Calculated properties

Calculations on CHfTa2 (No. 38) with RPA@r²SCAN yield an energy measured from that of the Cmmm ordering with an unlike-pair fraction of 67% of 140.5 meV per atom.